Simulation summary

- rhombohedral CdSnS2 in R3m, sheet, 3 layers: PBE+D3(BJ) (remark: doubtful) IP 4.53 eV
- orthorhombic HfZr3O8 in Pmm2: PBEsol unit-cell edge length a 3.579 angstrom, length of lattice vector b 7.155 angstrom, c-axis lattice parameter 5.165 angstrom
- CaF2-type nickel disilicide, (110)-oriented surface, 17.3 Å film: r2SCAN density of states within about 0.2 eV of the Fermi energy 0.264 states/eV per atom
- GaAl2Sb2As in Imm2, (100) surface, 8.6 Å film: PBE+D3 electron affinity (EA) 3.83 eV